Calculated properties

Within rev-vdW-DF2, the band of the torsion of OH bonded to Si (one mode per cell) at the reacting site after the step O-H* + Hf(OEt)4 → O-Hf(OEt)3* + EtOH on hydroxylated α-cristobalite SiO2(101) (single silanols, 4.9 OH/nm²) (1.6 nm² surface cell) (remark: such values missed their lab check in r2SCAN+rVV10; the product may have lower forms) is found to have a harmonic vibrational frequency of 857 cm-1.

Within HSE06 at r2SCAN's lattice, a carbon dopant on an oxygen site next to a carbon dopant on an oxygen site (CO–CO) in ferroelectric orthorhombic HfO2 (charge -2, at a 3-fold site of O and a 4-fold site of O, C1 symmetry, local vibrational mode: the 2nd highest of 2, an asymmetric Hf-C-Hf stretch) (remark: its lab check passed, but had no case like this; may lie within the host's longitudinal optical band) is found to have a harmonic frequency of 817 cm-1.